Simulation summary

Crystal  Space group  System  Functional  Remark  Result
tetragonal Li2CN2  I4/mmm  Cu on the Li site, in the growth regime where the defect forms most readily  r2SCAN with HSE06 band edges  -  ΔH_f (E_F = E_VBM + E_g/2) 1.93 eV
tetragonal CuSrSF  P4/nmm  missing S atom  HSE06  -  trap level E_t − E_v (2−/1−) 2.84 eV; trap depth E_c − E_t (2−/1−) 0.03 eV
hexagonal PbAgTb  P63mc  dilute solid solution of sulfur  r2SCAN  it replaces Pb; with a chemical potential of -0.69 eV for the replaced atom  solution energy relative to the elemental solute -0.89 eV
monoclinic LiBH4·H2O(001)  P21/c  terminated by O over H  r2SCAN+rVV10  -  change in distance of the outermost O atoms from the slab midplane on relaxation 0.03 Å
cubic AlIn7P8  F-43m  Sn on the In site, 4a site (0, 0, 0), most favorable growth conditions for the defect  r2SCAN+rVV10 with HSE06 band edges  -  ΔE_f(q = +1) with the Fermi energy at the VBM -0.90 eV; ΔE_f(q = 0) with the Fermi energy at the VBM 0.78 eV; ΔE_f(q = -1) with the Fermi energy at the VBM 3.03 eV
K2NiF4-type SnSr2O4  I4/mmm  Sb on the Sn site, in the growth regime where the defect forms most readily  r2SCAN with HSE06 band edges  -  ΔE_f(q = +1) with the Fermi energy at the VBM -2.99 eV; ΔE_f(q = -1) with the Fermi energy at the VBM 5.26 eV
tetragonal MgAs4  P41212  Si on the As site, Wyckoff 8b, (x, y, z) = (0.07, 0.68, 0.8)  HSE06  -  trap level E_t − E_v (0/1+) 0.26 eV; trap depth E_c − E_t (0/1+) 1.21 eV; trap level E_t − E_v (1−/0) 0.33 eV; trap depth E_c − E_t (1−/0) 1.14 eV
orthorhombic AlInN2  Pmc21  Si on the Al site, host decomposition products as atomic reservoirs  r2SCAN with HSE06 band edges  further charges may be stable  ΔE_f(q = +1) with the Fermi energy at the VBM -1.94 eV; ΔE_f(q = 0) with the Fermi energy at the VBM 0.54 eV
trigonal K2GeF6  -  O on the F site  r2SCAN with HSE06 band edges  -  number of unpaired electrons per defect of charge +2 1; number of unpaired electrons per defect of charge +1 0.00; number of unpaired electrons per defect of charge 0 1; number of unpaired electrons per defect of charge -1 0.00
monoclinic Cu3PSe3S(010)  Cm  terminated by half a layer of CuSe over CuSe, from the bulk band edges  HSE06  -  conduction band minimum below the vacuum level 4.53 eV
L12 AlTi3(110)  -  terminated by half a layer of TiAl over 2 Ti  r2SCAN  -  γ_surf 2.26 J m⁻²
hexagonal Pd5Mn(10-11)  P-62m  terminated by Pd over Pd, Pd, Pd and Pd and, on the other side, terminated by Mn over Pd  r2SCAN  -  avg. surface energy γ_s 1.80 J m⁻²; half the trace of the mean surface stress tensor (tensile positive) 1.4 N/m
monoclinic TiSrGeO5  P21/c  neutral missing Ge atom, Ge-rich conditions  r2SCAN  -  defect formation energy 8.63 eV
m-HfO2  -  Mg on the Hf site next to Ti on the Hf site  r2SCAN  -  lowest total energy found for defects 4.54 Å apart minus that of the nearest pair in the -2 charge state 0.21 eV
hexagonal Cd2Ho(10-11)  P6/mmm  terminated by Cd over Ho  r2SCAN  -  change in distance of the outermost Cd atoms from the slab midplane on relaxation -0.18 Å
tetragonal Cu4Nb5Si4  I4/m  neutral missing Cu atom, Cu-rich conditions  r2SCAN  -  defect formation energy 1.29 eV
orthorhombic CoYC2(011)  Amm2  terminated by Y over C  r2SCAN  -  work function Φ 2.16 eV
tetragonal Au2RhSc(001)  P4/mmm  terminated by 2 Au over ScRh  r2SCAN  -  work function Φ 4.40 eV
ζ-Fe2N-type W2C  -  dilute solid solution of gold  r2SCAN  it replaces W; with a chemical potential of 0.0 eV for the replaced atom  solution energy relative to the elemental solute 2.93 eV
monoclinic CdCu2GeSeS3  Cm  Cd/Cu site exchange, charge: 0  r2SCAN  -  antisite pair formation energy (nearby sites) 0.35 eV
monoclinic Bi6HfO16P2  C2  F on the O site, Wyckoff 2b, (x, y, z) = (0, 0.76, 0.5)  r2SCAN with HSE06 band edges  -  number of unpaired electrons per defect of charge +1 0.00; number of unpaired electrons per defect of charge 0 1; number of unpaired electrons per defect of charge -1 0.00
monoclinic Be2MgS3  Cc  Cl on the S site, Wyckoff position 4a (0.35, 0.4, 0.09)  r2SCAN with HSE06 band edges  further charges may be stable  number of unpaired electrons per defect of charge +1 0.00; number of unpaired electrons per defect of charge 0 1
MgxZn1−xWO4 (x = 0.5)  P2/c  random mixed crystal  r2SCAN  -  ΔE_mix -0.3 meV per atom; interaction parameter Ω -0.007 eV per shared site; density 7.40 g/cc; unit-cell volume increase over the Vegard value 0.0 %
hexagonal Ni2Ge(10-10)  P63/mmc  terminated by half a layer of Ni over NiGe  r2SCAN  -  work function Φ 4.85 eV